Within PBEsol, Si: the Si(001) surface with 1 N and 3 O added, structure f14380 is found to have an energy relative to the starting structure of -0.58 eV.